Calculations on a neutral scandium vacancy (site 1 of 2) in Y<sub>2</sub>Sc<sub>3</sub>N<sub>5</sub> (#166) (30-atom supercell, referenced to the pure elements) with PET-OMat-S (machine-learned potential) yield a formation energy of 9.20 eV.